crystal; symmetry; case; method; remark; result
NaLi2In6; Immm; (112) surface; r2SCAN; -; surface energy 0.51 J/m2
Zr4Cd2O; C2/m, #12; -; r2SCAN; -; net magnetic moment 0.00 μB/atom
Mg2HgZnS4; I-42m; -; r2SCANh; -; formation energy -1.15 eV/atom
PdAu4; R-3m, #166; -; r2SCAN; -; formation energy -0.04 eV/atom
Ti2Co21B6; Fm-3m, #225; (111)-oriented surface; RPBE; on the Co side of (111), nearest to Co; barrier to splitting gaseous H2 in RPBE 0.20 eV
Y3Ni6Zn5; Immm, #71; -; r2SCAN; -; bulk modulus 109 GPa
Ba4Sn2O; P21/m, #11; (110)-oriented surface; r2SCAN; -; adsorption energy of whole N2 in r2SCAN -0.58 eV
Ca2Pt2Ga; C2/c, #15; (110)-oriented surface; LDA; -; surface energy 1.16 J/m2
Hf4TaN4; I4/m, #87; (101)-oriented surface; LDA; -; work function 3.59 eV
Cd4ZnTe5; R3m; -; HSE06; -; net magnetic moment 0.00 μB/atom
Ni5Al6; Immm, #71; -; r2SCAN; -; mean energy of a set of vacancies 1.13 eV
Hf3ZrO; R-3, #148; -; r2SCAN; -; "shear modulus 75 GPa; Young's modulus 190 GPa"
Pd3Au2Bi; P-3m1; -; r2SCAN; -; "density 14.58 g/cm³; energy above competing phases 20 meV/atom; cohesive energy 3.74 eV/atom; states at Fermi level 0.40 per eV per atom"
AgAsTeO6; P-31c, #163; -; r2SCAN, for its lowest face; -; "surface energy 0.40 J/m²; ionisation energy of the face 5.64 eV"
Cu4In3AlSe8; P1; -; r2SCAN+rVV10; -; net magnetic moment 0.00 μB/atom
TmTaGe; P4/nmm, #129; -; r2SCAN; 4f moments left out; "largest atomic moment 0.18 μB; magnetisation 0.12 T; size of the spin polarisation at Fermi level 31 %"